Calculated properties

At the r²SCAN level, an O atom (bonded to 3 Ga; 2.77 Å from the defect) at interstitial H (charge +1; as a hydroxyl; nearest metals Ga at 2.3 Å, Ga at 2.6 Å, Ga at 2.7 Å, Ga at 2.7 Å and Ga at 2.9 Å) in amorphous Ga2O3 (remark: not checked against measurements; a learned potential made the glass; without the cell's charged background, about 0.2 eV higher per unit of positive charge; with the core hole its sign may differ) shows an initial-state oxygen 1s core-electron binding energy minus its mean value in the film without defects of -0.07 eV and an O 1s binding energy shift in the initial-state approximation, relative to the same atom without the defect of 0.04 eV.

According to r²SCAN, an O atom (bonded to 2 In and 2 Zn; 3.62 Å from the defect) at an O vacancy (charge +2; the missing O was bonded to 3 In; nearest metals In at 2.5 Å, In at 2.6 Å, In at 3.0 Å, Zn at 3.2 Å and Zn at 3.4 Å) in amorphous In-Ga-Zn oxide (In:Ga:Zn = 3:1:2) (remark: not checked against measurements; a learned potential made the glass; without the cell's charged background, about 0.2 eV higher per unit of positive charge; with the core hole its sign may differ) has an initial-state oxygen 1s core-electron binding energy minus its mean value in the film without defects of 0.00 eV and an O 1s binding energy shift in the initial-state approximation, relative to the same atom without the defect of 0.08 eV.

At the r²SCAN level, an O atom (neighbours In at 2.07 Å (which has 5 O), In at 2.19 Å (5 O), In at 2.29 Å (5 O), In at 2.43 Å (6 O); 3.05 Å from the defect) at an O vacancy with one H 3.1 Å away (charge -1; as H on metal; the missing O was bonded to 4 In; the metals nearest to the vacant site are In at 1.7 Å, In at 1.9 Å, In at 2.2 Å, In at 3.1 Å and In at 3.7 Å) in a-In–Ga–Zn–O with cation ratio In:Ga:Zn = 10:1:1 (remark: not checked against measurements; a learned potential made the glass; it may ionize in a larger cell; metals trap two of the electrons, and in HSE06 such forms are almost never as stable as charge +1; without the cell's charged background, about 0.2 eV higher per unit of positive charge; with the core hole its sign may differ) shows an initial-state oxygen 1s core-electron binding energy minus its mean value in the film without defects of 0.31 eV and an O 1s binding energy shift in the initial-state approximation, relative to the same atom without the defect of -0.42 eV.

According to r²SCAN, an O atom (neighbours Ga at 1.89 Å (which has 4 O), Zn at 1.94 Å (4 O), Zn at 2.05 Å (4 O), Zn at 2.16 Å (4 O); 2.61 Å from the defect) at interstitial H (charge -1; as H on metal; nearest metals Zn at 1.7 Å, Zn at 2.0 Å, Zn at 2.4 Å, Zn at 2.5 Å and Zn at 2.9 Å) in a-Ga-Zn-O (cation ratio Ga:Zn = 1:5) (remark: not checked against measurements; a learned potential made the glass; usually not the lowest form at this charge; without the cell's charged background, about 0.2 eV higher per unit of positive charge; with the core hole its sign may differ) has an initial-state oxygen 1s core-electron binding energy minus its mean value in the film without defects of -0.13 eV and an O 1s binding energy shift in the initial-state approximation, relative to the same atom without the defect of -0.32 eV.

At the r²SCAN level, an O atom (bonded to 1 Ga and 3 Zn; 2.46 Å from the defect) at an O vacancy (charge +2; the missing O was bonded to 1 Ga and 2 Zn; nearest metals Zn at 1.8 Å, Ga at 1.9 Å, Zn at 2.2 Å, Ga at 3.1 Å and Zn at 3.4 Å) in a-Ga-Zn-O (cation ratio Ga:Zn = 1:2) (remark: not checked against measurements; a learned potential made the glass; includes a lasting rearrangement of the glass; without the cell's charged background, about 0.2 eV higher per unit of positive charge; with the core hole its sign may differ) shows an initial-state oxygen 1s core-electron binding energy minus its mean value in the film without defects of 0.32 eV and an O 1s binding energy shift in the initial-state approximation, relative to the same atom without the defect of 0.63 eV.

According to r²SCAN, an O atom (bonded to 1 In and 2 Ga; 3.44 Å from the defect) at interstitial H (charge +1; as a hydroxyl; nearest metals Ga at 2.4 Å, Ga at 2.5 Å, In at 2.5 Å, Ga at 2.6 Å and In at 2.8 Å) in amorphous In-Ga oxide (In:Ga = 1:2) (remark: not checked against measurements; a learned potential made the glass; without the cell's charged background, about 0.2 eV higher per unit of positive charge; with the core hole its sign may differ) has an initial-state oxygen 1s core-electron binding energy minus its mean value in the film without defects of -0.24 eV and an O 1s binding energy shift in the initial-state approximation, relative to the same atom without the defect of 0.23 eV.

At the r²SCAN level, an O atom (bonded to 1 In and 3 Ga; 3.46 Å from the defect) at an O vacancy (charge 0; the missing O was bonded to 2 In and 2 Ga; nearest metals Ga at 1.0 Å, Ga at 2.2 Å, In at 2.2 Å, In at 2.8 Å and Ga at 3.2 Å) in amorphous In-Ga oxide (In:Ga = 1:5) (remark: not checked against measurements; a learned potential made the glass; with the core hole its sign may differ) shows an initial-state oxygen 1s core-electron binding energy minus its mean value in the film without defects of 0.79 eV and an O 1s binding energy shift in the initial-state approximation, relative to the same atom without the defect of -0.02 eV.

According to r²SCAN, an O atom (bonded to 3 In; 2.82 Å from the defect) at an O vacancy holding two H (charge +2; as one H on metal and a hydroxyl; the missing O was bonded to 2 In and 2 Zn; nearest metals Zn at 2.2 Å, In at 2.2 Å, Zn at 2.3 Å, In at 2.6 Å and In at 2.9 Å) in amorphous In-Zn oxide (In:Zn = 2:1) (remark: not checked against measurements; a learned potential made the glass; includes a lasting rearrangement of the glass; without the cell's charged background, about 0.2 eV higher per unit of positive charge; with the core hole its sign may differ) has an initial-state oxygen 1s core-electron binding energy minus its mean value in the film without defects of -0.01 eV and an O 1s binding energy shift in the initial-state approximation, relative to the same atom without the defect of 0.22 eV.

At the r²SCAN level, an O atom (bonded to 3 In and 1 Zn; 3.63 Å from the defect) at an O vacancy (charge +2; the missing O was bonded to 3 In; nearest metals In at 2.0 Å, In at 2.3 Å, In at 2.4 Å, Ga at 3.1 Å and Ga at 3.4 Å) in a-In–Ga–Zn–O with cation ratio In:Ga:Zn = 3:2:1 (remark: not checked against measurements; a learned potential made the glass; without the cell's charged background, about 0.2 eV higher per unit of positive charge; with the core hole its sign may differ) shows an initial-state oxygen 1s core-electron binding energy minus its mean value in the film without defects of 0.64 eV and an O 1s binding energy shift in the initial-state approximation, relative to the same atom without the defect of 0.39 eV.

According to r²SCAN, an O atom (bonded to 2 In, 1 Ga and 1 Zn; 3.82 Å from the defect) at interstitial H (charge -1; as H on metal; nearest metals In at 1.8 Å, In at 2.3 Å, In at 2.7 Å, In at 3.0 Å and Ga at 3.2 Å) in amorphous In-Ga-Zn oxide (In:Ga:Zn = 3:1:1) (remark: not checked against measurements; a learned potential made the glass; usually not the lowest form at this charge; without the cell's charged background, about 0.2 eV higher per unit of positive charge; with the core hole its sign may differ) has an initial-state oxygen 1s core-electron binding energy minus its mean value in the film without defects of -0.49 eV and an O 1s binding energy shift in the initial-state approximation, relative to the same atom without the defect of 0.22 eV.

At the r²SCAN level, an O atom (bonded to 1 In and 3 Zn; 3.86 Å from the defect) at an O vacancy holding two H (charge +2; as one H on metal and a hydroxyl; the missing O was bonded to 1 In and 3 Zn; nearest metals Zn at 1.7 Å, In at 1.9 Å, Zn at 2.2 Å, Zn at 2.7 Å and In at 3.3 Å) in a-In-Zn-O (cation ratio In:Zn = 1:2) (remark: not checked against measurements; a learned potential made the glass; without the cell's charged background, about 0.2 eV higher per unit of positive charge; with the core hole its sign may differ) shows an initial-state oxygen 1s core-electron binding energy minus its mean value in the film without defects of -0.07 eV and an O 1s binding energy shift in the initial-state approximation, relative to the same atom without the defect of 0.09 eV.

At the r²SCAN level, an O atom (bonded to 2 In and 1 Ga; to 3 In and 1 Ga without the defect; 2.79 Å from the defect) at an O vacancy holding two H (charge 0; as two H on metals; the missing O was bonded to 2 In and 2 Ga; nearest metals Ga at 1.8 Å, In at 2.3 Å, Ga at 2.5 Å, In at 2.6 Å and Ga at 3.5 Å) in amorphous In-Ga oxide (In:Ga = 3:1) (remark: not checked against measurements; a learned potential made the glass; with the core hole its sign may differ) shows an initial-state oxygen 1s core-electron binding energy minus its mean value in the film without defects of -0.15 eV and an O 1s binding energy shift in the initial-state approximation, relative to the same atom without the defect of -0.11 eV.

According to r²SCAN, an O atom (bonded to 2 In and 2 Zn; 3.26 Å from the defect) at an O vacancy holding one H (charge -1; as H on metal; the missing O was bonded to 4 In; nearest metals In at 1.8 Å, In at 1.9 Å, In at 2.1 Å, In at 2.8 Å and Ga at 3.7 Å) in amorphous In-Ga-Zn oxide (In:Ga:Zn = 5:1:3) (remark: not checked against measurements; a learned potential made the glass; it may ionize in a larger cell; metals trap two of the electrons, and in HSE06 such forms are almost never as stable as charge +1; without the cell's charged background, about 0.2 eV higher per unit of positive charge; with the core hole its sign may differ) has an initial-state oxygen 1s core-electron binding energy minus its mean value in the film without defects of -0.27 eV and an O 1s binding energy shift in the initial-state approximation, relative to the same atom without the defect of -0.20 eV.

According to r²SCAN, an O atom (bonded to 2 In and 2 Zn; 2.97 Å from the defect) at interstitial H (charge -1; as H on metal; nearest metals Zn at 1.7 Å, In at 2.0 Å, Zn at 2.5 Å, Zn at 3.2 Å and In at 3.3 Å) in a-In-Zn-O (cation ratio In:Zn = 5:1) (remark: not checked against measurements; a learned potential made the glass; usually not the lowest form at this charge; without the cell's charged background, about 0.2 eV higher per unit of positive charge; with the core hole its sign may differ) has an initial-state oxygen 1s core-electron binding energy minus its mean value in the film without defects of 0.55 eV and an O 1s binding energy shift in the initial-state approximation, relative to the same atom without the defect of -0.04 eV.

At the r²SCAN level, an O atom (bonded to 2 Ga; 3.70 Å from the defect) at an O vacancy (charge +2; the missing O was bonded to 2 Ga and 1 Zn; nearest metals Ga at 1.8 Å, Zn at 2.3 Å, Ga at 2.4 Å, Ga at 3.1 Å and Ga at 3.1 Å) in a-Ga-Zn-O (cation ratio Ga:Zn = 2:1) (remark: not checked against measurements; a learned potential made the glass; without the cell's charged background, about 0.2 eV higher per unit of positive charge; with the core hole its sign may differ) shows an initial-state oxygen 1s core-electron binding energy minus its mean value in the film without defects of 0.01 eV and an O 1s binding energy shift in the initial-state approximation, relative to the same atom without the defect of -0.01 eV.

According to r²SCAN, an O atom (bonded to 4 In; 2.34 Å from the defect) at interstitial H (charge +1; as a hydroxyl; nearest metals In at 2.5 Å, In at 2.6 Å, In at 2.6 Å, In at 3.0 Å and In at 3.4 Å) in amorphous In2O3 (remark: not checked against measurements; a learned potential made the glass; without the cell's charged background, about 0.2 eV higher per unit of positive charge; with the core hole its sign may differ) has an initial-state oxygen 1s core-electron binding energy minus its mean value in the film without defects of 0.02 eV and an O 1s binding energy shift in the initial-state approximation, relative to the same atom without the defect of 0.16 eV.

At the r²SCAN level, an O atom (bonded to 2 Ga and 1 Zn; 2.82 Å from the defect) at an O vacancy holding two H (charge 0; as two H on metals; the missing O was bonded to 3 Ga; nearest metals Ga at 1.9 Å, Ga at 2.1 Å, Ga at 2.6 Å, Ga at 3.0 Å and Ga at 3.4 Å) in a-Ga-Zn-O (cation ratio Ga:Zn = 5:1) (remark: not checked against measurements; a learned potential made the glass; with the core hole its sign may differ) shows an initial-state oxygen 1s core-electron binding energy minus its mean value in the film without defects of -0.01 eV and an O 1s binding energy shift in the initial-state approximation, relative to the same atom without the defect of -0.27 eV.

At the r²SCAN level, an O atom (bonded to 2 In and 1 Ga; 3.77 Å from the defect) at interstitial H (charge -1; as H on metal; nearest metals Ga at 1.5 Å, Ga at 1.7 Å, Ga at 2.9 Å, In at 3.0 Å and In at 3.3 Å) in a-In-Ga-O (cation ratio In:Ga = 1:1) (remark: not checked against measurements; a learned potential made the glass; usually not the lowest form at this charge; without the cell's charged background, about 0.2 eV higher per unit of positive charge; with the core hole its sign may differ) shows an initial-state oxygen 1s core-electron binding energy minus its mean value in the film without defects of 0.08 eV and an O 1s binding energy shift in the initial-state approximation, relative to the same atom without the defect of 0.00 eV.

At the r²SCAN level, an O atom (bonded to 1 Ga and 2 Zn; 3.20 Å from the defect) at an O vacancy (charge +2; the missing O was bonded to 1 Ga and 3 Zn; nearest metals Ga at 2.1 Å, Zn at 2.7 Å, Zn at 2.8 Å, Zn at 2.9 Å and Ga at 3.2 Å) in a-Ga-Zn-O (cation ratio Ga:Zn = 1:1) (remark: not checked against measurements; a learned potential made the glass; includes a lasting rearrangement of the glass; without the cell's charged background, about 0.2 eV higher per unit of positive charge; with the core hole its sign may differ) shows an initial-state oxygen 1s core-electron binding energy minus its mean value in the film without defects of -0.48 eV and an O 1s binding energy shift in the initial-state approximation, relative to the same atom without the defect of -0.01 eV.

According to r²SCAN, an O atom (bonded to 1 In and 3 Zn; 2.96 Å from the defect) at an O vacancy holding one H (charge -1; as H on metal; the missing O was bonded to 2 In and 2 Zn; nearest metals Zn at 1.8 Å, Zn at 2.0 Å, In at 2.3 Å, In at 2.7 Å and Zn at 3.4 Å) in a-In-Zn-O (cation ratio In:Zn = 1:5) (remark: not checked against measurements; a learned potential made the glass; it may ionize in a larger cell; metals trap two of the electrons, and in HSE06 such forms are almost never as stable as charge +1; without the cell's charged background, about 0.2 eV higher per unit of positive charge; with the core hole its sign may differ) has an initial-state oxygen 1s core-electron binding energy minus its mean value in the film without defects of 0.59 eV and an O 1s binding energy shift in the initial-state approximation, relative to the same atom without the defect of 0.02 eV.

At the r²SCAN level, an O atom (bonded to 1 In and 2 Ga; 2.46 Å from the defect) at interstitial H (charge -1; as H on metal; nearest metals Zn at 1.6 Å, Ga at 1.8 Å, Zn at 2.9 Å, Ga at 3.0 Å and Ga at 3.3 Å) in a-In–Ga–Zn–O with cation ratio In:Ga:Zn = 1:1:2 (remark: not checked against measurements; a learned potential made the glass; usually not the lowest form at this charge; includes a lasting rearrangement of the glass; without the cell's charged background, about 0.2 eV higher per unit of positive charge; with the core hole its sign may differ) shows an initial-state oxygen 1s core-electron binding energy minus its mean value in the film without defects of 0.16 eV and an O 1s binding energy shift in the initial-state approximation, relative to the same atom without the defect of -0.47 eV.

According to r²SCAN, an O atom (bonded to 1 In, 1 Ga and 1 Zn; 3.99 Å from the defect) at interstitial H (charge -1; as H on metal; nearest metals Zn at 1.7 Å, In at 1.9 Å, Zn at 2.9 Å, Zn at 3.4 Å and Ga at 3.5 Å) in a-In–Ga–Zn–O with cation ratio In:Ga:Zn = 2:1:3 (remark: not checked against measurements; a learned potential made the glass; usually not the lowest form at this charge; includes a lasting rearrangement of the glass; without the cell's charged background, about 0.2 eV higher per unit of positive charge; with the core hole its sign may differ) has an initial-state oxygen 1s core-electron binding energy minus its mean value in the film without defects of 0.05 eV and an O 1s binding energy shift in the initial-state approximation, relative to the same atom without the defect of -0.14 eV.

According to r²SCAN, an O atom (bonded to 2 In and 1 Ga; 3.91 Å from the defect) at interstitial H (charge +1; as a hydroxyl; nearest metals Ga at 2.4 Å, Ga at 2.7 Å, Ga at 2.7 Å, Ga at 3.4 Å and In at 3.5 Å) in amorphous In-Ga-Zn oxide (In:Ga:Zn = 2:3:1) (remark: not checked against measurements; a learned potential made the glass; without the cell's charged background, about 0.2 eV higher per unit of positive charge; with the core hole its sign may differ) has an initial-state oxygen 1s core-electron binding energy minus its mean value in the film without defects of -0.17 eV and an O 1s binding energy shift in the initial-state approximation, relative to the same atom without the defect of 0.29 eV.

At the r²SCAN level, an O atom (bonded to 2 In and 2 Zn; to 2 In and 1 Zn without the defect; 3.36 Å from the defect) at interstitial H (charge -1; as a hydroxyl; nearest metals In at 2.7 Å, Zn at 2.7 Å, Zn at 2.7 Å, Ga at 2.9 Å and Zn at 3.0 Å) in a-In–Ga–Zn–O with cation ratio In:Ga:Zn = 2:1:2 (remark: not checked against measurements; a learned potential made the glass; metals trap two of the electrons, and in HSE06 such forms are almost never as stable as charge +1; includes a lasting rearrangement of the glass; without the cell's charged background, about 0.2 eV higher per unit of positive charge; with the core hole its sign may differ) shows an initial-state oxygen 1s core-electron binding energy minus its mean value in the film without defects of -0.22 eV and an O 1s binding energy shift in the initial-state approximation, relative to the same atom without the defect of 0.02 eV.